DFT results

compound  symmetry  theory  remark  result
Zr₂SiGeO₈  I4̄m2  GGA-PBEsol  -  highest zone-centre vibration of the computed cell 962.3 cm⁻¹; energy of mixing from ZrSiO4 and ZrGeO4 in the I41/amd structure 6.009 meV/atom
Co₄AgRuAl₄  P2/m  r²SCAN  doubtful  highest zone-centre vibration of the computed cell 394.7 cm⁻¹